hybrid DFT (HSE06) run on P on N's site beside a vacancy of N in free-standing monolayer h-BN (remark: such sites, shapes and spins missed their lab check) finished: net spin moment (charge +1) = 0.0 μB, distance from the P atom to its nearest neighbour, B (charge +1) = 1.86 Å, Bader charge of the P atom (charge +1) = -0.50 e, net spin moment (charge 0) = 1 μB, distance from the P atom to its nearest neighbour, B (charge 0) = 1.86 Å, Bader charge of the P atom (charge 0) = -0.58 e
hybrid DFT (HSE06) run on complex of one oxygen vacancy and 2 hydrogen atoms near the interface of HfO2 on Ge(001), depth 0.4 Å into a-HfO2 above interface 1, the upper Ge(001) face (remark: one site in one model; the passivant doesn't stay bonded at the defect) finished: net spin moment (charge state +2) = 0.00 μB
hybrid DFT (HSE06) run on O_i near the interfaces of HfO2 with a SiO2 interlayer on Si(110), 1.6 Å into the amorphous HfO2 from interface 3, the second interface of SiO2 with HfO2, bonded to 2 Hf + 1 O at charge 0, bonded to 3 Hf at charge -2 (remark: one site in one model) finished: net spin moment (charge state 0) = 0.00 μB, length of the O atom's shortest bond, to O (charge state 0) = 1.475 Å, intrinsic atomic orbital (IAO) charge of the O atom (charge state 0) = -0.40 e
HSE06+D3(BJ) run on (V_O + H) complex near the interface of an amorphous Al2O3 layer on SnO(001), 1.1 Å into the a-Al2O3 from interface 1 (remark: one site in one model) finished: net spin moment (charge state +1) = 0.00 μB, length of the H atom's shortest bond, to Al (charge state +1) = 1.693 Å, intrinsic atomic orbital (IAO) charge of the H atom (charge state +1) = -0.24 e